Computed values

| formula | symmetry | case | theory | remark | ΔE (true interstitial − most stable form, on a host atom's site) [eV] |
|---|---|---|---|---|---|
| molybdenum monophosphide | P-6m2 | W<sub>i</sub> migration | RPBE on r²SCAN geometries | not checked against measurements | 0.25 |
| vanadium mononitride | P-6m2 | Mo<sub>i</sub> migration | r2SCAN meta-GGA | not checked against measurements | 1.60 |
| tungsten monocarbide | P-6m2 | Ta<sub>i</sub> migration | PBEsol on r²SCAN geometries | not checked against measurements | 0.83 |